DFT results

According to DFT (r2SCAN), NbNi₂Fe (P4/mmm) has a lowest optical phonon at the zone centre (negative if imaginary) of 134.2 cm⁻¹.

According to MACE-MPA-0+D3(BJ) (machine-learned potential), C₁₀H₈N₂S (P-1) (at 4.5 GPa) (remark: doubtful: it relaxed to a cell whose proportions differ from the given one's by over 8%) has a lowest optical phonon at the zone centre (negative if imaginary) of 76.56 cm⁻¹.

At the PET-OMat-S (machine-learned potential) level, Ca₂PdGa₃ (Fmmm) shows a lowest optical phonon at the zone centre (negative if imaginary) of -72.84 cm⁻¹.

At the PET-OMat-S (machine-learned potential) level, Zr₄TiNbN₆ (Amm2) shows a lowest optical phonon at the zone centre (negative if imaginary) of 120.5 cm⁻¹.

At the DFT (PBEsol) level, LiGeBiTe₃ (P3m1) shows a lowest optical phonon at the zone centre (negative if imaginary) of 53.92 cm⁻¹.

According to DFT (PBEsol), Ir₂B₃ (P6₃/mmc) has a lowest optical phonon at the zone centre (negative if imaginary) of 75.92 cm⁻¹.

At the DFT (PBEsol) level, CoPt₅Zn₄ (P4/mmm) shows a lowest optical phonon at the zone centre (negative if imaginary) of 41.80 cm⁻¹.

At the SevenNet-l3i5 (machine-learned potential) level, La₂PtBi₂ (P6₃/mmc) shows a lowest optical phonon at the zone centre (negative if imaginary) of -46.45 cm⁻¹.

According to DFT (PBEsol), NbZn₂Tl (P4/mmm) has a lowest optical phonon at the zone centre (negative if imaginary) of 102.9 cm⁻¹.

According to rVV10, C₆H₁₂N₂S₄ (P-1) has a lowest optical phonon at the zone centre (negative if imaginary) of 70.67 cm⁻¹, an onset of strong absorption (10 per μm) of 1.091 eV, a reflectance at 589 nm of 18.08 %, a refractive index at 589 nm of 2.182, an extinction coefficient at 589 nm of 0.728 and a refractive index at 193 nm of 2.024.

At the HISS level, Ti₅Ga (Cmmm) shows a lowest optical phonon at the zone centre (negative if imaginary) of 165.1 cm⁻¹.

At the DFT (PBEsol) level, CrMn₃ (Pm-3m) shows a lowest optical phonon at the zone centre (negative if imaginary) of 182.8 cm⁻¹.

According to DFT (r2SCAN), Ti2WP2 (P4/mbm) has a lowest optical phonon at the zone centre (negative if imaginary) of 125.2 cm⁻¹.

At the DFT (PBEsol) level, Sr2PtIn3Ga4 (P-4m2) shows a lowest optical phonon at the zone centre (negative if imaginary) of -33.65 cm⁻¹.

At the PET-MAD-S 1.6+D3(BJ) (machine-learned potential) level, C₇H₃F₂P (P2₁/m) shows a lowest optical phonon at the zone centre (negative if imaginary) of 46.20 cm⁻¹.

According to GFN1-xTB (tight binding), MoPd₇ (I4/mmm) has a lowest optical phonon at the zone centre (negative if imaginary) of 27.74 cm⁻¹.

According to PET-MAD-S 1.6 (machine-learned potential), Ba₄Hf₃Se₁₀ (I4/mmm) has a lowest optical phonon at the zone centre (negative if imaginary) of 11.74 cm⁻¹.

At the PET-MAD-S 1.6 (machine-learned potential) level, Mg₂LaAu₂Ga₂ (R-3m) shows a lowest optical phonon at the zone centre (negative if imaginary) of 62.62 cm⁻¹.

According to PET-OMAD-S (machine-learned potential), MgHg₆S₇ (R3m) has a lowest optical phonon at the zone centre (negative if imaginary) of 15.28 cm⁻¹.

According to hybrid DFT (HSE06), distorted-rutile niobium(IV) oxide (I4₁/a) has a lowest optical phonon at the zone centre (negative if imaginary) of 75.56 cm⁻¹.

At the WC level, Cs₃SF (Pm-3m) shows a lowest optical phonon at the zone centre (negative if imaginary) of -37.25 cm⁻¹.

According to hybrid DFT (HSE06), Cu₂AuTe₆ (P-31m) has a lowest optical phonon at the zone centre (negative if imaginary) of -48.78 cm⁻¹.

At the rev-vdW-DF2 level, NaH₂I (P2₁/m) shows a lowest optical phonon at the zone centre (negative if imaginary) of -69.64 cm⁻¹.

According to DFT (PBEsol), Pd₄In₃ (R-3) has a lowest optical phonon at the zone centre (negative if imaginary) of 40.16 cm⁻¹.